[scalar-relativistic Hartree-Fock] single gas-phase pair of neutral K and V atoms, lowest-energy state found, with respect to the isolated atoms (remark: not checked against measurements): interaction energy (1.1 Å apart) = 59.06 eV, interaction energy (1.2 Å apart) = 41.76 eV, interaction energy (1.3 Å apart) = 29.90 eV, interaction energy (1.4 Å apart) = 21.34 eV, interaction energy (1.5 Å apart) = 15.26 eV, interaction energy (1.6 Å apart) = 11.04 eV
[DD-RSH-CAM] zinc-blende AlP [F-43m], As on Al's site: distance from the As atom to its nearest neighbour, P (charge +2) = 2.35 Å, displacement of the As atom from the lattice site (charge +2) = 0.02 Å, distance from the As atom to its nearest neighbour, P (charge +1) = 2.40 Å, displacement of the As atom from the lattice site (charge +1) = 0.03 Å
[ωB97M-V/SMD//B3LYP-D4] initial intermediate in aqueous-phase Nb–O bond breaking by HCl in the NbO(OH)2–ONbO(OH)2 cluster model of Nb2O5, 3 further explicit waters, etchant at 1 mol/L, its parts already together, a path on which the metal first binds the new group; at this point: with the bond whole and a new group other than water on the metal: Nb-O Wiberg bond order (bond to the leaving group) = 1.06, intrinsic atomic orbital charge on the central Nb = 1.69 e, intrinsic atomic orbital charge on the leaving O = -0.77 e, Nb-Cl Wiberg bond order (new bond) = 0.62
[PBEsol (partly with r²SCAN force constants) + T-matrix and Boltzmann transport] c-indium oxide, In-site Nb (Nb_In), In site with C2 symmetry, charge state +2, free-carrier scattering neglected, defect concentration 1 × 10²⁰ cm⁻³ (remark: the same calculation in r2SCAN missed its lab check on dopants that give free carriers; the defect's scattering is probably a little low): mean phonon-defect scattering rate from the force-constant change alone (0.5 THz) = 0.026 ns⁻¹, mean phonon-defect scattering rate from the force-constant change alone (1 THz) = 0.41 ns⁻¹, mean phonon-defect scattering rate from the force-constant change alone (1.5 THz) = 2.1 ns⁻¹, mean phonon-defect scattering rate from the force-constant change alone (2 THz) = 8.0 ns⁻¹, mean phonon-defect scattering rate from the force-constant change alone (3 THz) = 50 ns⁻¹, mean phonon-defect scattering rate from the force-constant change alone (4 THz) = 59 ns⁻¹